Simulation summary

Q: What does r2SCAN+rVV10 with HSE06 band edges give for the tetragonal SrO$_2$(001)/orthorhombic Sc$_2$S$_3$(001) heterojunction?
A: The valence band discontinuity ΔE$_v$ (positive if higher in SrO$_2$) is -1.61 eV and the conduction band discontinuity ΔE$_c$ (positive if higher in SrO$_2$) is 1.17 eV.

Task: estimate the r2SCAN+rVV10 with HSE06 band edges result for the tetragonal CuGaTe$_2$(110)/cubic BaSnO$_3$(100) heterojunction, fit 2.
Answer: valence band discontinuity ΔE$_v$ (positive if higher in CuGaTe$_2$) 2.57 eV and conduction band discontinuity ΔE$_c$ (positive if higher in CuGaTe$_2$) 1.19 eV

Task: estimate the r2SCAN+rVV10 with HSE06 band edges result for I4/mmm Sr4As2O(110) on P63/mmc Mg3BN3(10-10).
Answer: valence band discontinuity ΔE$_v$ (positive if higher in Sr$_4$As$_2$O) 1.55 eV and conduction band discontinuity ΔE$_c$ (positive if higher in Sr$_4$As$_2$O) 0.725 eV

Q: What does r2SCAN+rVV10 with HSE06 band edges give for the cubic ZrO$_2$(110)/rhombohedral MgTiO$_3$(01$\bar{1}$2) heterojunction, fit 2?
A: The valence band discontinuity ΔE$_v$ (positive if higher in ZrO$_2$) is 0.268 eV and the conduction band discontinuity ΔE$_c$ (positive if higher in ZrO$_2$) is -0.00313 eV.

Task: estimate the r2SCAN+rVV10 with HSE06 band edges result for the trigonal AlPO$_4$(0001)/cubic Si(111) heterojunction.
Answer: valence band discontinuity ΔE$_v$ (positive if higher in AlPO$_4$) -5.23 eV and conduction band discontinuity ΔE$_c$ (positive if higher in AlPO$_4$) 1.50 eV

Q: What does r2SCAN+rVV10 with HSE06 band edges give for P42/mnm CoF2(101) on P-3m1 CaMg2Bi2(0001), fit 2?
A: The valence band discontinuity ΔE$_v$ (positive if higher in CoF$_2$) is -3.63 eV and the conduction band discontinuity ΔE$_c$ (positive if higher in CoF$_2$) is 0.771 eV.

Task: estimate the r2SCAN+rVV10 with HSE06 band edges result for the orthorhombic ZrO$_2$(110)/cubic GeTe(110) heterojunction.
Answer: valence band discontinuity ΔE$_v$ (positive if higher in ZrO$_2$) -4.09 eV and conduction band discontinuity ΔE$_c$ (positive if higher in ZrO$_2$) 1.12 eV

Task: estimate the r2SCAN+rVV10 with HSE06 band edges result for Pn-3m Ag2O(110) on I-42d CuGaSe2(110).
Answer: valence band discontinuity ΔE$_v$ (positive if higher in Ag$_2$O) -0.187 eV and conduction band discontinuity ΔE$_c$ (positive if higher in Ag$_2$O) -0.520 eV

Task: estimate the r2SCAN+rVV10 with HSE06 band edges result for the trigonal Pr$_2$O$_2$Se(0001)/hexagonal MoTe$_2$(0001) heterojunction (remark: 4f levels left out).
Answer: valence band discontinuity ΔE$_v$ (positive if higher in Pr$_2$O$_2$Se) 0.223 eV and conduction band discontinuity ΔE$_c$ (positive if higher in Pr$_2$O$_2$Se) 2.02 eV

Task: estimate the r2SCAN+rVV10 with HSE06 band edges result for the tetragonal ZrO$_2$(101)/cubic SrF$_2$(111) heterojunction.
Answer: valence band discontinuity ΔE$_v$ (positive if higher in ZrO$_2$) 2.45 eV and conduction band discontinuity ΔE$_c$ (positive if higher in ZrO$_2$) -0.924 eV

Task: estimate the r2SCAN+rVV10 with HSE06 band edges result for Pna21 CdP2(010) on P-3m1 ZrSe2(0001).
Answer: valence band discontinuity ΔE$_v$ (positive if higher in CdP$_2$) 0.341 eV and conduction band discontinuity ΔE$_c$ (positive if higher in CdP$_2$) 1.61 eV

Q: What does r2SCAN+rVV10 with HSE06 band edges give for the orthorhombic Ge$_2$ON$_2$(110)/orthorhombic GdScO$_3$(110) heterojunction (remark: 4f levels left out)?
A: The valence band discontinuity ΔE$_v$ (positive if higher in Ge$_2$ON$_2$) is 0.551 eV and the conduction band discontinuity ΔE$_c$ (positive if higher in Ge$_2$ON$_2$) is -1.27 eV.

Q: What does r2SCAN+rVV10 with HSE06 band edges give for the orthorhombic SiSe$_2$(110)/cubic AlP(110) heterojunction?
A: The valence band discontinuity ΔE$_v$ (positive if higher in SiSe$_2$) is -0.892 eV and the conduction band discontinuity ΔE$_c$ (positive if higher in SiSe$_2$) is -0.501 eV.

Task: estimate the r2SCAN+rVV10 with HSE06 band edges result for the orthorhombic Ta$_3$N$_5$(001)/rhombohedral CdCl$_2$(0001) heterojunction.
Answer: valence band discontinuity ΔE$_v$ (positive if higher in Ta$_3$N$_5$) 4.07 eV and conduction band discontinuity ΔE$_c$ (positive if higher in Ta$_3$N$_5$) 1.45 eV

Q: What does r2SCAN+rVV10 with HSE06 band edges give for the tetragonal BaO$_2$(001)/orthorhombic SrSnO$_3$(010) heterojunction?
A: The valence band discontinuity ΔE$_v$ (positive if higher in BaO$_2$) is 1.09 eV and the conduction band discontinuity ΔE$_c$ (positive if higher in BaO$_2$) is 1.38 eV.

Q: What does r2SCAN+rVV10 with HSE06 band edges give for the trigonal AlAsO$_4$(0001)/orthorhombic LaBO$_3$(100) heterojunction?
A: The valence band discontinuity ΔE$_v$ (positive if higher in AlAsO$_4$) is -1.19 eV and the conduction band discontinuity ΔE$_c$ (positive if higher in AlAsO$_4$) is -1.69 eV.

Q: What does r2SCAN+rVV10 with HSE06 band edges give for P41212 SiO2(101) on P-3m1 Ba5Ta4O15(0001)?
A: The valence band discontinuity ΔE$_v$ (positive if higher in SiO$_2$) is -3.75 eV and the conduction band discontinuity ΔE$_c$ (positive if higher in SiO$_2$) is -0.547 eV.

Q: What does r2SCAN+rVV10 with HSE06 band edges give for P63/mmc MoSe2(0001) on F-43m GaAs(100), fit 2?
A: The valence band discontinuity ΔE$_v$ (positive if higher in MoSe$_2$) is -0.799 eV and the conduction band discontinuity ΔE$_c$ (positive if higher in MoSe$_2$) is -0.703 eV.

Task: estimate the r2SCAN+rVV10 with HSE06 band edges result for R3c BiAlO3(11-20) on P3221 SiO2(10-10).
Answer: valence band discontinuity ΔE$_v$ (positive if higher in BiAlO$_3$) 1.49 eV and conduction band discontinuity ΔE$_c$ (positive if higher in BiAlO$_3$) -2.70 eV

Q: What does r2SCAN+rVV10 with HSE06 band edges give for the tetragonal SnO$_2$(100)/rhombohedral KHoS$_2$(10$\bar{1}$1) heterojunction (remark: 4f levels left out)?
A: The valence band discontinuity ΔE$_v$ (positive if higher in SnO$_2$) is -2.49 eV and the conduction band discontinuity ΔE$_c$ (positive if higher in SnO$_2$) is -2.81 eV.

Q: What does r2SCAN+rVV10 with HSE06 band edges give for the hexagonal CdS(11$\bar{2}$0)/monoclinic BiVO$_4$(11$\bar{1}$) heterojunction?
A: The valence band discontinuity ΔE$_v$ (positive if higher in CdS) is 0.646 eV and the conduction band discontinuity ΔE$_c$ (positive if higher in CdS) is -0.301 eV.

Q: What does r2SCAN+rVV10 with HSE06 band edges give for the orthorhombic Ag$_2$SO$_4$(011)/orthorhombic BaTiO$_3$(010) heterojunction?
A: The valence band discontinuity ΔE$_v$ (positive if higher in Ag$_2$SO$_4$) is -0.379 eV and the conduction band discontinuity ΔE$_c$ (positive if higher in Ag$_2$SO$_4$) is -0.732 eV.

Task: estimate the r2SCAN+rVV10 with HSE06 band edges result for the tetragonal Zr$_3$GeO$_8$(001)/monoclinic BiVO$_4$(010) heterojunction.
Answer: valence band discontinuity ΔE$_v$ (positive if higher in Zr$_3$GeO$_8$) -0.911 eV and conduction band discontinuity ΔE$_c$ (positive if higher in Zr$_3$GeO$_8$) 1.67 eV

Q: What does r2SCAN+rVV10 with HSE06 band edges give for the cubic Na$_2$O(111)/tetragonal Bi$_2$O$_2$Se(101) heterojunction?
A: The valence band discontinuity ΔE$_v$ (positive if higher in Na$_2$O) is -0.581 eV and the conduction band discontinuity ΔE$_c$ (positive if higher in Na$_2$O) is 2.06 eV.

Q: What does r2SCAN+rVV10 with HSE06 band edges give for the trigonal CaCd$_2$P$_2$(0001)/rhombohedral ZnGeO$_3$(0001) heterojunction?
A: The valence band discontinuity ΔE$_v$ (positive if higher in CaCd$_2$P$_2$) is 2.67 eV and the conduction band discontinuity ΔE$_c$ (positive if higher in CaCd$_2$P$_2$) is -0.176 eV.

Task: estimate the r2SCAN+rVV10 with HSE06 band edges result for the orthorhombic LaLuO$_3$(100)/cubic Ge(110) heterojunction.
Answer: valence band discontinuity ΔE$_v$ (positive if higher in LaLuO$_3$) -3.54 eV and conduction band discontinuity ΔE$_c$ (positive if higher in LaLuO$_3$) 2.34 eV

Task: estimate the r2SCAN+rVV10 with HSE06 band edges result for the hexagonal ZnO(0001)A/trigonal SnS$_2$(0001) heterojunction.
Answer: valence band discontinuity ΔE$_v$ (positive if higher in ZnO) -0.912 eV and conduction band discontinuity ΔE$_c$ (positive if higher in ZnO) -0.673 eV

Q: What does r2SCAN+rVV10 with HSE06 band edges give for the tetragonal SrTiN$_2$(001)/tetragonal Sr$_2$TiO$_4$(001) heterojunction?
A: The valence band discontinuity ΔE$_v$ (positive if higher in SrTiN$_2$) is 1.87 eV and the conduction band discontinuity ΔE$_c$ (positive if higher in SrTiN$_2$) is 0.256 eV.

Task: estimate the r2SCAN+rVV10 with HSE06 band edges result for P63/mmc InSe(0001) on F-43m BeTe(111)B.
Answer: valence band discontinuity ΔE$_v$ (positive if higher in InSe) -1.06 eV and conduction band discontinuity ΔE$_c$ (positive if higher in InSe) -2.32 eV

Q: What does r2SCAN+rVV10 with HSE06 band edges give for the cubic PbSe(111)/rhombohedral Ca$_2$AsI(0001) heterojunction?
A: The valence band discontinuity ΔE$_v$ (positive if higher in PbSe) is 0.265 eV and the conduction band discontinuity ΔE$_c$ (positive if higher in PbSe) is -1.53 eV.

Task: estimate the r2SCAN+rVV10 with HSE06 band edges result for the tetragonal MgSiAs$_2$(001)/monoclinic Ga$_2$O$_3$(100) heterojunction.
Answer: valence band discontinuity ΔE$_v$ (positive if higher in MgSiAs$_2$) 2.74 eV and conduction band discontinuity ΔE$_c$ (positive if higher in MgSiAs$_2$) 0.325 eV

Task: estimate the r2SCAN+rVV10 with HSE06 band edges result for P-3m1 Pr2O2S(01-11) on Fm-3m NaCl(100) (remark: 4f levels left out).
Answer: valence band discontinuity ΔE$_v$ (positive if higher in Pr$_2$O$_2$S) 2.04 eV and conduction band discontinuity ΔE$_c$ (positive if higher in Pr$_2$O$_2$S) -0.773 eV